compound, space group, theory, remark, result
SrPH, R3m, LDA, -, harmonic average of the effective mass of holes over crystal directions 0.300 m0
tetragonal Ba4SbTe2Cl, I4/mmm, PBEsol, -, harmonic average of the effective mass of holes over crystal directions 0.308 m0; G_Hill 16.61 GPa; E_VRH 41.81 GPa; c11 76.13 GPa; c12 8.05 GPa
orthorhombic ZnCd2MgTe4, Pmm2, r2SCAN-L, -, harmonic average of the effective mass of holes over crystal directions 0.292 m0
Li2ZnSiS4, Pmn21, r2SCAN+D4, doubtful, harmonic average of the effective mass of holes over crystal directions 1.317 m0
orthorhombic Al4NP3, Amm2, HLE17, -, harmonic average of the effective mass of holes over crystal directions 0.407 m0
CaZn2O3, Immm, r2SCAN, -, harmonic average of the effective mass of holes over crystal directions 1.144 m0
monoclinic BiAgBaS3, P21/m, SCAN+rVV10, doubtful, harmonic average of the effective mass of holes over crystal directions 1.490 m0
trigonal BiSrCsBr6, P312, r2SCAN+D4, doubtful, harmonic average of the effective mass of holes over crystal directions 9.282 m0